Compound & Symmetry & Functional & Result \\
\hline
Sr₃Ga₂Si₂ & Immm, orthorhombic & r2SCAN & real part of the dielectric function at 633 nm 11; imaginary part of the dielectric function at 633 nm 13 \\
Ta₂MoSe₆ & C2/m, monoclinic & r2SCAN+rVV10 & stiffness coefficient c11 55.0 GPa; stiffness coefficient c12 15.9 GPa; stiffness coefficient c13 45.3 GPa; stiffness coefficient c22 138 GPa; stiffness coefficient c23 17.4 GPa; stiffness coefficient c33 77.5 GPa \\
Rb₃AgF₇ & P4/mbm, tetragonal & r2SCAN & calculated lowest direct bandgap 0.13 eV \\
Ca2Pd3Si5 & Ibam & r2SCAN & density of states at the Fermi level 0.30 per eV per atom \\
Zr₂Ag₃Au₂ & Cmmm, orthorhombic & r2SCAN & mean Zr Bader volume 15.2 Å3; mean Ag Bader volume 19.5 Å3; mean Au Bader volume 20.8 Å3 \\
CaPd₅Bi₂ & I4/mmm, tetragonal & r2SCAN & imaginary dielectric function ε2 (interband only) at 3 eV 10; imaginary dielectric function ε2 (interband only) at 5 eV 6.8 \\
CsRb2SrBr5 & Immm & r2SCAN+rVV10 & Rb quadrupolar coupling magnitude 9.18 MHz; highest ν_NQR(Rb) 4.65 MHz; principal component of the electric field gradient at the strontium site 1.69 ×10²¹ V/m²; asymmetry parameter η of the Sr EFG tensor 0.31; Sr quadrupolar coupling magnitude 12.5 MHz; highest ν_NQR(Sr) 2.07 MHz \\
ZrMoN & P4/nmm, tetragonal & r2SCAN & lightness in the CIE L*a*b* color space 71; CIE 1976 a* coordinate 2; CIELAB b* -7; C* (CIELAB color) 7 \\
NaScW₂O₈ & P2/c, monoclinic & r2SCAN & average Na Bader charge 0.90 e; average Sc Bader charge 2.15 e; average W Bader charge 3.10 e; average O Bader charge -1.16 e \\
Sr₄Ag₃Bi₈ & P-4m2, tetragonal & r2SCAN+rVV10 & average Sr Bader charge 1.35 e; average Ag Bader charge -0.36 e; average Bi Bader charge -0.54 e \\
RbLaCdTe3 & Cmcm & HSE06 & calculated energy gap 2.38 eV \\
Cu10Zn4FeGe5S20 & C2 & r2SCAN & rigidity modulus 36.6 GPa; Young's modulus 95.7 GPa; Poisson ratio 0.31; theoretical density 4.39 g cm⁻³; incompressibility K 83.3 GPa; universal anisotropic index 0.88 \\